First-principles data

## Ag4GeSb3Te8 (R-3m), Br substituting for Te (next to 3 Ag and 3 Sb), 1 in 16
PET-OMat-S (machine-learned potential) results
substitution energy: -0.44 eV

## M-GdNbO4, N-for-O substitution (NO) (3-fold site), 1 of 16 replaced
GAM results
remark: doubtful: it includes the strain energy of another functional's geometry
substitution energy: 5.17 eV